{"compound": "CF₄ phase II", "system": "at p = 4 GPa", "method": "rVV10", "lowest optical phonon at the zone centre (negative if imaginary) [cm⁻¹]": 75.17}
{"compound": "Al₂In₃As₅", "space_group": "R3m, no. 160", "method": "SevenNet-l3i5+D3(BJ) (machine-learned potential)", "lowest optical phonon at the zone centre (negative if imaginary) [cm⁻¹]": 32.18}